With DFT-r2SCAN, we obtain for monoclinic As1 Ga1 In3 P1 Sb2 in Cm, #8 an average bond length from As to its 4 closest atoms of 2.668 Å and an average bond length from P to its 4 closest atoms of 2.560 Å. Calculations on monoclinic Al3 As2 In3 N3 Sb1 in Cm, #8 with DFT-r2SCAN yield an average bond length from As to its 4 closest atoms of 2.480 Å and an average bond length from N to its 4 closest atoms of 2.142 Å. Calculations on orthorhombic As3 Au1 In4 Sb2 in Imm2, #44 with DFT-r2SCAN yield an average bond length from As to its 4 closest atoms of 2.634 Å. With DFT-r2SCAN, we obtain for InGaAl2SbAs3 in Cm an average bond length from As to its 4 closest atoms of 2.519 Å and an average bond length from Sb to its 4 closest atoms of 2.675 Å. Calculations on triclinic As3 Ga4 In2 N2 Sb1 in P1, #1 with DFT-r2SCAN yield an average bond length from As to its 4 closest atoms of 2.509 Å.